DFT results

rhombohedral Al8MnB18 in #166 by r2SCAN -> D_calc 3.39 g/cm^3, energy above the lowest-energy combination of other phases 26 meV per atom, E_coh per atom 5.38 eV atom⁻¹, electronic DOS g(EF) 0.14 per eV per atom